Computed values

When ZnCd5Be2S4Te4 [Cm] is calculated with PBE0 (remark: doubtful: it includes the strain energy of another functional's geometry), the mixing enthalpy with respect to Pm Cd3BeS2Te2 and Pm Zn3BeS2Te2 is -9.269 meV atom⁻¹.